Simulation summary

rVV10 predicts that CrSiTe3 (R-3) (+0.8% uniaxial strain along [1-100]) has a mean atomic volume of 29 Å3/atom.
HSE12s predicts that AuMgNNi$_2$ (P4/mmm) has a computed VBM–CBM gap of 0.0 eV.
TM gives AlGaInN$_3$ (Cm) (biaxially strained by -0.8% in the (010) plane) a computed lowest direct bandgap of 1.376 eV.
TPSS gives BaCa$_2$O$_4$Sr (Cmmm) a directional harmonic mean hole mass ⟨1/m$_h$*⟩⁻¹ of 1.088 m_0.
vdW-DF3-opt2 predicts that Mo$_3$S$_3$Se$_2$Te (P3m1) has a DOS near E$_F$ (about ±0.2 eV) of 0.420 states/eV per atom.
DFT-PBEsol gives Mg$_2$SeTe$_4$Zn$_3$ (R3m) a bulk modulus B$_0$ of 46 GPa.
RPA@r2SCAN predicts that lithium hexafluoroplumbate(IV) (P$\bar{3}$1m) has a heat of formation of -2.5 eV per atom.
DFT-r2SCAN predicts that Co$_2$Cu$_2$NiPt (P4/mmm) has a cell parameter a of 2.600 Å, a unit-cell edge length c of 10.58 Å, a mass per unit volume of 11.58 g/cc, an average nearest-neighbour interatomic distance of 2.510 Å, a minimum distance from Co to its nearest neighbors of 2.531 Å and a maximum first-shell bond length around cobalt of 2.648 Å.
DFT-r2SCAN gives Cu2ZnSiS2Te2 (C2) (-1.5% biaxial strain in the (001) plane) a computed VBM–CBM gap of 1.1 eV.
DFT-r2SCAN gives Mn$_5$Si (R32) (remark: doubtful) a bulk modulus B$_0$ of 103 GPa.
DFT-HSE06 predicts that I$_4$Na$_2$Se (I4/mmm) has a mean atomic volume of 38 Å3/atom.
PET-MAD-S 1.6 (machine-learned potential) predicts that CsLuTeSe (R3m) has a mean atomic volume of 34 Å3/atom.